DFT results

1. MgCuNiAl (F-43m): DFT (PBEsol) Debye temperature from elastic constants 454.3 K